DFT results

DFT-HSE06 run on monoclinic Na8SrZnW2N8 (space group C2) finished: volume = 15 Å³/atom
DFT-r2SCAN run on monoclinic Cu7BeGe (space group Cm) finished: volume = 12 Å³/atom
r2SCAN+rVV10 run on CsReSiN4 (space group P-3m1) finished: volume = 17 Å³/atom
DFT-r2SCAN run on tetragonal ZrNbN2 (space group P4/nmm) finished: volume = 11 Å³/atom